Computed values

r2SCAN predicts that DyHfB<sub>4</sub>(10-12) surface (space group No. 191) has a surface formation energy of 2.50 J/m2.

r2SCAN, with independent particles predicts that MnCo (space group No. 221) has a k<sub>film</sub>(365 nm) of 3.73 and a film RI at 365 nm of 2.95.

HSE06 gives two-layer pseudowollastonite (CaSiO<sub>3</sub>) a computed bandgap energy of 6.52 eV.

r2SCAN gives the (20-1) surface of Tl5As (space group C2/m) a surface formation energy of 0.27 J/m2.

r2SCAN predicts that KNa<sub>2</sub> (space group No. 194) has an E<sub>f</sub> of 0.00 eV per atom. In the lab, it shows a formation enthalpy of -0.0104 eV/atom (C14).

r2SCAN gives ZrMoAl (space group Cmcm) a net spin moment of 0.00 μB/atom.

r2SCAN+rVV10 predicts that BiSb<sub>4</sub>S<sub>8</sub> (space group No. 216) has a transport spin polarization (negative if minority spins dominate) of 0.00 %, a root-mean-square Fermi speed ⟨v_F²⟩^(1/2) of 1.21 10⁵ m/s, a minimum plasma frequency over all directions of 1.08 eV, a resistivity–mean free path product of 55.3 10⁻¹⁶ Ω m², a resistivity–mean free path product along the most favorable axis of 55.3 10⁻¹⁶ Ω m² and a highest ρλ among the transport axes of 55.3 10⁻¹⁶ Ω m².

r2SCAN predicts that K2BeO2 (space group P21/c) has a modulus of rigidity (G) of 14 GPa and a modulus of elasticity in tension of 36 GPa.

TASK gives In2GeSe (space group I-42d) a computed offset of the lowest direct gap above the band gap from the TASK meta-GGA of 0.00 eV.

HSE06+D3 gives MgBr<sub>2</sub> (space group No. 72) an atomic volume of 30.5 Å3/atom.

r2SCAN, harmonic predicts that spinel ZnIn2O4 (space group Fd-3m) (element: Zn) has a min ω<sub>opt</sub>(Γ) (r2SCAN, < 0 if imaginary) of 80 1/cm, a r2SCAN frequency of the highest-lying Γ phonon before the LO-TO correction of 596 1/cm, a min. cell-doubling phonon freq. (r2SCAN, imaginary as negative) of 72 1/cm, a frequency of the most unstable phonon mode from r2SCAN (negative, or 0 if all modes are stable) of 0 1/cm, a highest phonon frequency calculated with r2SCAN of 596 1/cm and an average phonon frequency (r2SCAN) of 320 1/cm.

r2SCAN, with independent particles gives Li<sub>2</sub>AuGa (space group No. 216) a k<sub>film</sub>(193 nm) of 1.97 and a film RI at 193 nm of 0.95.